{"formula": "Cu4Mg4SrBa", "sg": "Cmmm", "xc": "AM05", "density of states within about 0.4 eV of the Fermi level [states/eV per atom]": 0.561}
{"formula": "MgAsPN4", "sg": "Cc", "xc": "HSE06", "theoretical band gap [eV]": 4.1}
{"formula": "La2MgSc", "sg": "Pmm2", "xc": "PBEsol", "volume [Å³/atom]": 28}
{"formula": "FeCd2Ag", "sg": "P4/mmm", "case": "+3% biaxial strain in the (001) plane, other dimensions held", "xc": "HSE12s", "magnetic moment [μB/atom]": 0.8}
{"formula": "TiNiSi", "sg": "C2/m", "xc": "HSE06", "theoretical band gap [eV]": 0.0}
{"formula": "SnTiS3Se", "sg": "C2/m", "xc": "PET-OMAD-S (machine-learned potential)", "formation energy [eV/atom]": -0.8}
{"formula": "TaWSe3Te", "sg": "P3m1", "case": "+3% biaxial strain in the (0001) plane", "xc": "rVV10", "remark": "without LO-TO splitting", "highest zone-center phonon [cm-1]": 260}
{"formula": "GeSi3", "sg": "P-3m1", "xc": "GFN1-xTB (tight binding)", "volume [Å³/atom]": 23}
{"formula": "Rh2LaGe2", "sg": "I4/mmm", "xc": "r2SCAN", "resistivity times mean free path, ρλ (along c) [10⁻¹⁶ Ω m²]": 10.62}
{"formula": "AlB2P2As", "sg": "I-4m2", "case": "+1.5% isotropic strain within the (100) plane", "xc": "PBEsol", "volume [Å³/atom]": 15}
{"formula": "TaAlPt4", "sg": "F-43m", "xc": "PBEsol", "density of states within about 0.2 eV of the Fermi level [states/eV per atom]": 0.568}
{"formula": "NbCrSr2O6", "sg": "C2/m", "xc": "PBEsol+DMFT", "remark": "not the ground state", "largest lasting moment of a d shell in the paramagnet [μB]": 2.876, "largest instantaneous moment of a d shell [μB]": 3.035}
{"formula": "B3 AlSb", "case": "-3% strain along [111], no Poisson relaxation", "xc": "r2SCAN", "mean distance to the nearest neighbour [Å]": 2.632, "shortest distance from Sb to its first shell of neighbours [Å]": 2.632, "longest distance from Sb to its first shell of neighbours [Å]": 2.658}
{"formula": "MgK2GeS4", "sg": "I-42m", "xc": "vdW-DF2", "electron effective mass [m_e]": 0.82}
{"formula": "beta-TeO3", "xc": "PBEsol+D3(BJ)", "lowest optical phonon at the zone centre (negative if imaginary) [cm⁻¹]": 199.4, "mean electronic relative permittivity": 5.222, "long-wavelength refractive index (mean over directions)": 2.285}
{"formula": "NaAlS2", "sg": "R-3m", "xc": "PBEsol on HSE06 bands + spin-orbit coupling", "electron mobility at 300 K (mean over directions) [cm²/(V s)]": 93.96, "electron mobility at 300 K (in the basal plane) [cm²/(V s)]": 114.0, "electron mobility at 300 K (along c) [cm²/(V s)]": 53.98}
{"formula": "Cd2GeSiP4", "sg": "I-4", "xc": "PET-MAD-S 1.6 (machine-learned potential)", "lowest optical phonon at the zone centre (negative if imaginary) [cm⁻¹]": 67.13, "mean lattice thermal conductivity at 300 K [W/(m K)]": 11.21, "lattice thermal conductivity across the c axis at 300 K [W/(m K)]": 11.40, "lattice thermal conductivity along the c axis at 300 K [W/(m K)]": 10.82, "mean lattice thermal conductivity at 300 K with a single isotope of each element [W/(m K)]": 11.48}
{"formula": "BiNbZr", "sg": "I4/mmm", "xc": "r²SCAN+SOC", "theoretical band gap [eV]": 0.0}
{"formula": "CdLiKS2", "sg": "P2/c", "xc": "PBEsol", "remark": "without LO-TO splitting", "highest zone-center phonon [cm-1]": 631}
{"formula": "ZrGa2-type Al2Ti", "case": "[100]–[001] shear strain: +4.5%", "xc": "HSE06", "lowest optical phonon at the zone centre (negative if imaginary) [cm⁻¹]": 222.3}
{"formula": "CaTiF6", "sg": "Fm-3m", "xc": "r2SCAN", "remark": "without LO-TO splitting", "highest zone-center phonon [cm-1]": 654}
{"formula": "ScSb3Se3Te3", "sg": "Pm", "xc": "BEEF-vdW", "hole mass (harmonic mean over directions) [m_e]": 0.414}
{"formula": "Ru2LaAgGe2", "sg": "P4mm", "xc": "r²SCAN+rVV10", "volume [Å³/atom]": 19}
{"formula": "Al2BSb3", "sg": "I-4m2", "xc": "TM", "volume [Å³/atom]": 25}
{"formula": "B19 TiAu", "sg": "Pmma", "case": "-1% biaxial strain in the (100) plane", "xc": "HSE06", "magnetic moment [μB/atom]": 0.6}
{"formula": "TiAuZn2", "sg": "P4/mmm", "xc": "HISS+SOC", "volume [Å³/atom]": 16}
{"formula": "AlWN2", "sg": "P3m1", "xc": "PET-MAD-S 1.6 (machine-learned potential)", "bulk modulus [GPa]": 244}
{"formula": "Zn4Li4As3P", "sg": "Cm", "xc": "r2SCAN", "formation energy [eV/atom]": -0.6}
{"formula": "Pb3TeO4I2", "sg": "Amm2", "xc": "SevenNet-0 (machine-learned potential)", "remark": "without LO-TO splitting", "highest zone-center phonon [cm-1]": 511}
{"formula": "Pd2ZrP2", "sg": "P-3m1", "xc": "LDA", "volume [Å³/atom]": 16}
{"formula": "CdAuCuGeTe4", "sg": "I-4", "xc": "r2SCAN", "theoretical band gap [eV]": 0.0}
{"formula": "CdK2GeCl6", "sg": "R3", "xc": "r2SCAN", "theoretical band gap [eV]": 2.6}